DFT results

## MgZnSi$_{2}$P$_{4}$ (space group #5)
HSE06 results
computed band-gap energy: 2.03 eV